First-principles data

- methylated a-SiO$_{2}$ (SiOCH model) with 2.8 Si-CH$_{3}$ and 1.4 OH per nm², reaction O-H* + Ru(EtCp)2 → O-Ru(EtCp)* + EtCpH (Ru(EtCp)2 = bis(ethylcyclopentadienyl)ruthenium) at a full inhibitor layer of hexamethyldisilazane (bound by SiMe3(NHSiMe3) + H* → SiC3H9* + SiC3H11N; 0.7 per nm²), 10 Pa gas pressure, 1.45 nm² cell: transition-state theory on ωB97M-V//r2SCAN+rVV10 (remark: not checked against measurements; one patch of a glass that a learned potential made; the slab may have a lower form; with estimated vibrations) log10 of the net rate per site in s⁻¹, ignoring competing reactions (150 °C) -25.5, log10 of the net rate per site in s⁻¹, ignoring competing reactions (250 °C) -19.9, log10 of the net rate per site in s⁻¹, ignoring competing reactions (350 °C) -16.6
- AuSn$_{2}$ (Pbca), structure optimized with r2SCAN, axes chosen so that c > b > a: HSE ballistic conductance per area (across the (001) plane) 0.230 ×10¹⁵ S/m², ballistic conductance per area (across the (100) plane) 0.300 ×10¹⁵ S/m², ballistic conductance per area (across the (010) plane) 0.298 ×10¹⁵ S/m², ballistic conductance per area (across the (110) plane) 0.301 ×10¹⁵ S/m², ballistic conductance per area (across the (101) plane) 0.291 ×10¹⁵ S/m², ballistic conductance per area (across the (011) plane) 0.283 ×10¹⁵ S/m²
- a-InGaZnO$_{4}$ (cooling rate 3 K/ps), Zn atom (bonded to 4 O; 3.80 Å from the defect) at an O vacancy (charge +2; the missing O was bonded to 2 In, 1 Ga and 1 Zn; nearest metals In at 2.4 Å, In at 2.5 Å, Zn at 2.5 Å, Ga at 2.9 Å and Ga at 3.4 Å): r²SCAN (remark: not checked against measurements; a learned potential made the glass; without the cell's charged background, about 0.2 eV higher per unit of positive charge; with the core hole its sign may differ) initial-state Zn 1s binding-energy shift (relative to its element's mean in the defect-free film) -0.15 eV, initial-state Zn 1s binding-energy shift (relative to the same atom without the defect) -0.01 eV
- Cs atom inserted into amorphous Si$_{3}$N$_{4}$, midgap Fermi level: DD-PBE0 on r2SCAN geometries (remark: not checked against measurements; a learned potential made the glass; the guest binds to a flaw of the glass in some cells) most stable charge state 1 e
- surface dissociation step AlHF* + * → AlH* + F* on Al/Ir-terminated IrAl(110): harmonic transition-state theory on rev-vdW-DF2 (remark: this method missed its lab check on barriers; a bond is so stretched that an adsorbate may be little more than its pieces) log10 of the forward rate constant in s⁻¹ (200 °C) -5.1, log10 of the forward rate constant in s⁻¹ (300 °C) -2.0, log10 of the forward rate constant in s⁻¹ (400 °C) 0.1
- bare Ru(0001), surface Ru atom (bonded to H and 9 Ru; level with the adsorbate-free surface's top heavy atom; one of 2 alike) beside the adsorbed product of the step Et* → CH2=CH2* + H* (earlier: Et is adsorbed alone), coverage 0.99 per nm²: r2SCAN+rVV10 (remark: the product may have lower forms) bond length Ru-H 1.90 Å, shortest bond length Ru-Ru 2.58 Å, longest bond length Ru-Ru 2.80 Å
- the gas-phase reaction WCl5(SMe) → WCl5 + SMe: PBE0-D3(BJ) (remark: not checked against measurements; spin-orbit coupling is treated only roughly) bond dissociation enthalpy at 298 K 141.8 kJ/mol, reaction entropy at 298 K and 1 bar 164 J/(mol K)
- oxygen vacancy near the a-Al$_{2}$O$_{3}$/a-SiO$_{2}$ interface, z = 5.2 Å into a-Al$_{2}$O$_{3}$ (z = 0 at interface 1), bonding neighbors: 4 Al: r²SCAN (remark: one site in one model; a metastable level in HSE06; the glass itself may hold the carrier; a nearby site is lower; a lower state of another sort isn't counted; includes a wider rearrangement of the stack; not converged with the cell's size; a lower structure may be missing; the same calculation in HSE06 missed its lab check) transition level above valence band of amorphous Al2O3 (+2/+1) 3.78 eV
- β-Si$_{3}$N$_{4}$ (P6$_{3}$/m), Pt$_{\mathrm{Si}}$ defect, net spin moment: 1 μB for charge -1, 0 μB for charge -2: r²SCAN (remark: the spin is unsure; from an extrapolated curve; such barriers missed their lab check, and real ones can be far lower) classical capture barrier from the configuration-coordinate curves (hole capture at charge -2) 0.88 eV
- In-Ga-Zn oxide (amorphous, 3:1:1 metal atomic ratio), Ga atom (bonded to 4 O; 3.96 Å from the defect) at interstitial H (charge -1; as H on metal; nearest metals In at 1.7 Å, In at 2.1 Å, In at 3.1 Å, In at 3.5 Å and Ga at 4.0 Å): r²SCAN (remark: not checked against measurements; a learned potential made the glass; usually not the lowest form at this charge; includes a lasting rearrangement of the glass; without the cell's charged background, about 0.2 eV higher per unit of positive charge; with the core hole its sign may differ) initial-state Ga 1s binding-energy shift (relative to its element's mean in the defect-free film) 0.10 eV, initial-state Ga 1s binding-energy shift (relative to the same atom without the defect) 0.09 eV
- gas-phase DEA channel B(SH)$_{2}$ + e⁻ → B(SH)⁻ + SH: PBE0-D3(BJ)//ωB97X-D3(BJ) (remark: not checked against measurements) thermochemical threshold energy at 0 K 3.11 eV
- neutral C atom interacting with a neutral Tc atom in vacuum, lowest electronic state found, unrestricted calculation: scalar-relativistic r2SCAN net number of unpaired spins (0.15 Å apart) 1, net number of unpaired spins (0.2 Å apart) 1, net number of unpaired spins (0.25 Å apart) 1, net number of unpaired spins (0.3 Å apart) 1, net number of unpaired spins (0.35 Å apart) 1, net number of unpaired spins (0.4 Å apart) 1
- organosilicate glass (SiCOH) with two methyl groups to three Si (modelled as Si27C18O45H54), one Xe atom, at one cell's bottleneck, centred 2.39 Å from the nearest atom of the undisturbed glass, closest contact Xe to H 2.91 Å, at the transition state: r2SCAN+rVV10 (remark: the glass is a bond-switching model) Bader charge of Xe 0.04 e, largest displacement of an atom of the glass 1.37 Å, strain energy of the glass 0.39 eV
- monoclinic (P21/c) HfO2 with Be on 3.12% of the cation sites and compensating vacancies on 1.56% of the O sites, stress-free, one quasi-random Hf31BeO63 cell: r²SCAN (remark: not checked against measurements) energy relative to the polar Pca21 phase -65.1 meV per formula unit
- B–O bond cleavage in B(OH)$_{2}$-OB(OH)$_{2}$ (a cluster model of B$_{2}$O$_{3}$) by OH⁻ in aqueous solution, 3 extra explicit H2O, [etchant] = 1 M, associative pathway: ωB97M-V/SMD//B3LYP-D4 (remark: this method missed its lab check; the change with temperature is unreliable) Gibbs energy barrier at 80 °C (largest rise from the reactants or any minimum reached first) 43.7 kJ/mol, log10 of the Eyring rate per bond in s⁻¹ (80 °C, 1 mol/L of etchant) 6.4
- NiAs-type PtSb: PBEsol + Boltzmann transport with electron-phonon scattering (remark: the same calculation in r2SCAN missed its lab check) phonon-limited resistivity at 295 K (along a) 15.1 μΩ cm, phonon-limited resistivity at 295 K (along c) 19.5 μΩ cm, phonon-limited resistivity at 295 K (from the conductivity's mean over directions) 16.4 μΩ cm, electron mean free path at 295 K, as ρλ over the phonon-limited resistivity 6.30 nm